| crystal | space group | method | remark | result | experiment |
|---|---|---|---|---|---|
| MnO7SeW | #2 | r²SCAN+U+rVV10 | - | maximum local magnetic moment 2.61 μB; μ<sub>0M</sub> 0.00 T; energy advantage of parallel spin alignment over the best alternative arrangement -7 meV per magnetic atom | - |
| Li<sub>2</sub>FeF<sub>4</sub> | P-42m, no. 111 | r²SCAN+U | the magnetic order is undecided | maximum local magnetic moment 3.37 μB; μ<sub>0M</sub> 0.00 T; energy advantage of parallel spin alignment over the best alternative arrangement 0.0 meV per magnetic atom | - |
| Ba<sub>2</sub>AgC | C2/m, no. 12 | r2SCAN | the magnetic order is undecided | maximum local magnetic moment 0.04 μB; μ<sub>0M</sub> 0.03 T; magnitude of the spin polarization at the Fermi level 3 % | - |
| Bi<sub>2</sub>CoSnO<sub>6</sub> | R-3m, no. 166 | r²SCAN+U+rVV10 | - | maximum local magnetic moment 2.60 μB; μ<sub>0M</sub> 0.00 T; energy advantage of parallel spin alignment over the best alternative arrangement -17 meV per magnetic atom | - |
| GeV<sub>2</sub>O<sub>4</sub> | Fd-3m, no. 227 | r2SCAN | - | maximum local magnetic moment 2.07 μB; μ<sub>0M</sub> 0.00 T; energy advantage of parallel spin alignment over the best alternative arrangement -339 meV per magnetic atom | - |
| NbMn<sub>3</sub>Ir<sub>5</sub> | R3, no. 146 | r2SCAN | - | maximum local magnetic moment 3.59 μB; μ<sub>0M</sub> 0.00 T; magnitude of the spin polarization at the Fermi level 0.00 %; energy advantage of parallel spin alignment over the best alternative arrangement -165 meV per magnetic atom | - |
| LiCuMn<sub>3</sub>Se<sub>4</sub> | P-42m, no. 111 | r2SCAN | - | maximum local magnetic moment 4.31 μB; μ<sub>0M</sub> 0.00 T; energy advantage of parallel spin alignment over the best alternative arrangement -117 meV per magnetic atom | - |
| NiFe<sub>2</sub>SiO<sub>6</sub> | P2<sub>1</sub>/c, no. 14 | r²SCAN+U | - | maximum local magnetic moment 3.91 μB; μ<sub>0M</sub> 0.22 T; energy advantage of parallel spin alignment over the best alternative arrangement -151 meV per magnetic atom | - |
| YScMnNiIr | P2/c, no. 13 | r2SCAN | - | maximum local magnetic moment 3.64 μB; μ<sub>0M</sub> 0.00 T; magnitude of the spin polarization at the Fermi level 0.00 %; energy advantage of parallel spin alignment over the best alternative arrangement -61 meV per magnetic atom | - |
| MnCo<sub>2</sub>B<sub>2</sub> | P-3m1, no. 164 | r2SCAN | - | maximum local magnetic moment 3.65 μB; μ<sub>0M</sub> 1.31 T; magnitude of the spin polarization at the Fermi level 5 %; energy advantage of parallel spin alignment over the best alternative arrangement 6 meV per magnetic atom | - |
| BiCuNi<sub>2</sub>O<sub>6</sub> | R3, no. 146 | r²SCAN+U+rVV10 | - | maximum local magnetic moment 1.70 μB; energy advantage of parallel spin alignment over the best alternative arrangement -84 meV per magnetic atom | - |
| Y<sub>2</sub>Mn<sub>3</sub>Ru<sub>3</sub>Al<sub>2</sub>B<sub>2</sub> | Cm, no. 8 | r2SCAN | - | maximum local magnetic moment 3.09 μB; μ<sub>0M</sub> 0.00 T; magnitude of the spin polarization at the Fermi level 0.00 %; energy advantage of parallel spin alignment over the best alternative arrangement -55 meV per magnetic atom | - |
| FeCo3Ni2 | P-62m | r2SCAN | - | maximum local magnetic moment 2.93 μB; μ<sub>0M</sub> 1.68 T; magnitude of the spin polarization at the Fermi level 66 %; energy advantage of parallel spin alignment over the best alternative arrangement 118 meV per magnetic atom | - |
| T′-La<sub>2</sub>CuO<sub>4</sub> | - | r²SCAN+U | - | maximum local magnetic moment 0.56 μB; μ<sub>0M</sub> 0.00 T; energy advantage of parallel spin alignment over the best alternative arrangement -153 meV per magnetic atom | La2CuO4 (Cmce): ordered moment = 0.5 μB (for Cu, neutron diffraction) |
| Cu<sub>3</sub>GeO<sub>5</sub> | P2/c, no. 13 | r2SCAN | - | maximum local magnetic moment 0.64 μB; μ<sub>0M</sub> 0.00 T; energy advantage of parallel spin alignment over the best alternative arrangement -34 meV per magnetic atom | - |
| VSbO<sub>4</sub> | I4<sub>1</sub>md, no. 109 | r²SCAN+U | - | maximum local magnetic moment 1.53 μB; μ<sub>0M</sub> 0.35 T; energy advantage of parallel spin alignment over the best alternative arrangement 2 meV per magnetic atom | - |
| Ruddlesden-Popper Sr<sub>3</sub>Fe<sub>2</sub>O<sub>6</sub> | - | HSE06 | - | maximum local magnetic moment 3.77 μB; μ<sub>0M</sub> 0.00 T; energy advantage of parallel spin alignment over the best alternative arrangement -185 meV per magnetic atom | - |
| CuSc<sub>2</sub>O<sub>4</sub> | P-1, no. 2 | r2SCAN | - | maximum local magnetic moment 0.66 μB; μ<sub>0M</sub> 0.00 T; energy advantage of parallel spin alignment over the best alternative arrangement -6 meV per magnetic atom | - |
| Fe<sub>2</sub>Be<sub>13</sub>B | R-3m, no. 166 | r2SCAN | the magnetic order is undecided | maximum local magnetic moment 2.16 μB; μ<sub>0M</sub> 0.17 T; magnitude of the spin polarization at the Fermi level 0.00 %; energy advantage of parallel spin alignment over the best alternative arrangement -0.1 meV per magnetic atom | - |
| NdTiTe<sub>3</sub> | Pnma, no. 62 | r²SCAN+rVV10 | 4f moments left out; the magnetic order is undecided | maximum local magnetic moment 0.82 μB; μ<sub>0M</sub> 0.08 T; magnitude of the spin polarization at the Fermi level 59 %; energy advantage of parallel spin alignment over the best alternative arrangement 3 meV per magnetic atom | - |
| Ni<sub>2</sub>TiO<sub>4</sub> | Cmmm, no. 65 | r²SCAN+U | - | maximum local magnetic moment 1.67 μB; μ<sub>0M</sub> 0.00 T; energy advantage of parallel spin alignment over the best alternative arrangement -92 meV per magnetic atom | - |
| Cu<sub>3</sub>MnScHfO<sub>6</sub> | P6<sub>3</sub>22, no. 182 | r²SCAN+U | the magnetic order is undecided | maximum local magnetic moment 4.28 μB; μ<sub>0M</sub> 0.00 T; energy advantage of parallel spin alignment over the best alternative arrangement 0.0 meV per magnetic atom | - |
| Zr2AgSi | I4/mcm | r2SCAN | the magnetic order is undecided | maximum local magnetic moment 0.11 μB; μ<sub>0M</sub> 0.07 T; magnitude of the spin polarization at the Fermi level 7 %; energy advantage of parallel spin alignment over the best alternative arrangement 2 meV per magnetic atom | - |
| Ga<sub>2</sub>TaSe<sub>5</sub> | P6<sub>3</sub>/mmc, no. 194 | r²SCAN+rVV10 | the magnetic order is undecided | maximum local magnetic moment 0.15 μB; μ<sub>0M</sub> 0.02 T; magnitude of the spin polarization at the Fermi level 23 %; energy advantage of parallel spin alignment over the best alternative arrangement 1 meV per magnetic atom | - |